First-principles data

Mg2Al2Te2Se3 [P-3m1], 600 K / r²SCAN+rVV10 / frequency at 50% cumulative lattice thermal conductivity for 100 nm grains: 59 1/cm / frequency at 90% cumulative lattice thermal conductivity for 100 nm grains: 105 1/cm